TiNbO4 (No. 109) / r2SCAN+U / largest site-resolved magnetic moment: 0.65 μB / spontaneous magnetization: 0.00 T / FM stabilisation energy against the most favourable competing order: -5 meV per magnetic atom
1T-platinum disulfide / HSE06 / computed electronic band gap: 0.79 eV [experiment: band gap = 0.95 eV (layer-type structure)]
ZnBe(CN2)2 (I-42d) / r2SCANh / static dielectric constant: 6.6
MgMo2N4H2 (No. 164) / r2SCAN+rVV10 / density ρ: 5.82 g cm⁻³ / energy relative to competing phases: -1 meV/atom / cohesive energy: 5.00 eV/atom
Li2Ca6Sc4O11 (No. 166) / r2SCAN / mean atomic volume: 13.1 Å³/atom
Cu12ZnAl2GeS16 (I-42m) / r2SCAN / plasma energy (minimum over polarisation directions): 2.89 eV / principal plasma energy ratio ħω_p,mid/ħω_p,max: 0.97 / solar absorptance of a flat surface: 52 % / visible light transmittance of a film 200 nm thick: 14 % / −Re(ε)/Im(ε) at a wavelength of 555 nm: 0.00 / reflectance at 555 nm: 7 %
W6Mo (R-3m) / r2SCAN+D4 / shear modulus: 158 GPa / elastic modulus: 407 GPa
Ba4Mg2B3C9O15N9 (P1) / HSE06 (remark: without LO-TO splitting) / highest Γ-point phonon frequency: 1604 cm^-1